Simulation summary

| crystal | symmetry | system | method | remark | result |
|---|---|---|---|---|---|
| Sc5Ag4Al intermetallic | P4/mmm | (100) in-plane biaxial strain of -0.75% | r2SCAN+SOC | - | electronic density of states near the Fermi level (within about 0.2 eV) 0.658 states/eV per atom |
| Nb2Mo5 intermetallic | I4/mmm | ε_[110] = +0.8%, uniaxial | GGA-PBEsol | - | electronic density of states near the Fermi level (within about 0.2 eV) 0.536 states/eV per atom; E_strained − E_unstrained 0.857 meV/atom; uniaxial tensile stress (negative in compression) 2.010 GPa |
| VPb2 intermetallic | P6_222 | - | AM05 | not the ground state | electronic density of states near the Fermi level (within about 0.2 eV) 1.458 states/eV per atom; spin polarisation of the electronic states near the Fermi level 37.70 %; largest single-site spin moment (m_max) 2.470 μB |
| BaPd2Ga intermetallic | R-3m | (0001) in-plane biaxial strain of -0.5% | rev-vdW-DF2 | - | electronic density of states near the Fermi level (within about 0.2 eV) 0.474 states/eV per atom; avg. Fermi velocity vF 5.136 10⁵ m/s |
| Ti4NiRh | P4/mmm | -3% biaxial strain in the (001) plane, other dimensions held | WC | doubtful: the average over energy may be far from the value at the Fermi level itself, and can even change the other way | electronic density of states near the Fermi level (within about 0.2 eV) 0.653 states/eV per atom |
| strontium chromium sulfide (SrCrS2) | P4/nmm | - | GGA-PBEsol | - | electronic density of states near the Fermi level (within about 0.2 eV) 0.232 states/eV per atom; spin polarisation of the electronic states near the Fermi level 11.72 %; largest single-site spin moment (m_max) 3.233 μB; spin-orbit-induced magnetic anisotropy energy (positive for an easy axis) 0.044 meV/atom; Ku 0.330 MJ/m³; element-resolved orbital moment for the most magnetic element -0.021 μB |
| Hf5C4O | Immm | - | r2SCAN+D3(BJ)-ATM | - | electronic density of states near the Fermi level (within about 0.2 eV) 0.168 states/eV per atom |
| FeNi2Ga intermetallic | P4/mmm | pressurized to 2.5 GPa | HSE | - | electronic density of states near the Fermi level (within about 0.2 eV) 0.231 states/eV per atom; spin polarisation of the electronic states near the Fermi level 9.07 %; largest single-site spin moment (m_max) 3.187 μB |
| NbCo4Pt intermetallic | F-43m | +3% biaxial (001) strain at constant perpendicular cell length | HSE | - | electronic density of states near the Fermi level (within about 0.2 eV) 0.376 states/eV per atom; spin polarisation of the electronic states near the Fermi level -61.19 %; largest single-site spin moment (m_max) 2.139 μB |
| ZrScC4 | P6/mmm | - | WC | - | electronic density of states near the Fermi level (within about 0.2 eV) 0.273 states/eV per atom |
| scandium iron boride (ScFe3B2) | P6/mmm | - | GGA-PBEsol | - | electronic density of states near the Fermi level (within about 0.2 eV) 0.806 states/eV per atom; spin polarisation of the electronic states near the Fermi level -42.09 %; largest single-site spin moment (m_max) 1.163 μB |
| Nb2As2P | Cm | on the lattice of Mo2As2P | GGA-PBEsol | - | electronic density of states near the Fermi level (within about 0.2 eV) 0.532 states/eV per atom |
| CaZn2Ga intermetallic | R-3m | - | HSE | - | electronic density of states near the Fermi level (within about 0.2 eV) 0.371 states/eV per atom; isotropic shear modulus μ (Hill approximation) 23.79 GPa; E_VRH 60.62 GPa; elastic modulus C11 110.5 GPa; elastic modulus C12 30.74 GPa; elastic modulus C13 22.55 GPa |
| CeMgPO | R-3m | - | BEEF-vdW | - | electronic density of states near the Fermi level (within about 0.2 eV) 1.352 states/eV per atom; spin polarisation of the electronic states near the Fermi level 99.89 %; largest single-site spin moment (m_max) 0.921 μB |
| Zr2TaMn3 intermetallic | P4/mmm | - | GGA-PBEsol | - | electronic density of states near the Fermi level (within about 0.2 eV) 0.937 states/eV per atom; spin polarisation of the electronic states near the Fermi level -19.37 % |
| LiYbCd intermetallic | P-6m2 | -4.5% uniaxial deformation along [11-20], cell otherwise fixed | r²SCAN | - | electronic density of states near the Fermi level (within about 0.2 eV) 0.668 states/eV per atom; E_strained − E_unstrained 9.341 meV/atom; uniaxial tensile stress (negative in compression) -2.420 GPa |
| Co4PtNi intermetallic | Pmm2 | - | HSE | - | electronic density of states near the Fermi level (within about 0.2 eV) 0.259 states/eV per atom; spin polarisation of the electronic states near the Fermi level -22.01 %; largest single-site spin moment (m_max) 2.299 μB |
| Ir2Ni intermetallic | P-3m1 | - | N12 | - | electronic density of states near the Fermi level (within about 0.2 eV) 1.290 states/eV per atom; avg. Fermi velocity vF 3.957 10⁵ m/s |
| NbMn4Co intermetallic | F-43m | - | GAM | - | electronic density of states near the Fermi level (within about 0.2 eV) 0.824 states/eV per atom; spin polarisation of the electronic states near the Fermi level 8.76 %; largest single-site spin moment (m_max) 2.386 μB |
| GeBi2Se2Te2 | R-3m | pressurized to 4 GPa | r²SCAN | - | electronic density of states near the Fermi level (within about 0.2 eV) 0.414 states/eV per atom |
| 1T-niobium disulphide | - | - | HLE17 | - | electronic density of states near the Fermi level (within about 0.2 eV) 0.698 states/eV per atom; avg. Fermi velocity vF 3.793 10⁵ m/s |
| RuCuAl4 intermetallic | P4/mmm | (001) in-plane biaxial strain of +2.25% | LDA | - | electronic density of states near the Fermi level (within about 0.2 eV) 0.436 states/eV per atom; mean in-plane stress σ∥ (positive = tensile) 3.776 GPa |
| Mg4HgTe5 | R-3m | at 1 GPa | r²SCAN | - | electronic density of states near the Fermi level (within about 0.2 eV) 0.162 states/eV per atom |
| ordered Mn2FeIn0.5Ga0.5 | Pmmm | - | r²SCAN | - | electronic density of states near the Fermi level (within about 0.2 eV) 0.818 states/eV per atom; spin polarisation of the electronic states near the Fermi level -9.86 %; largest single-site spin moment (m_max) 3.207 μB |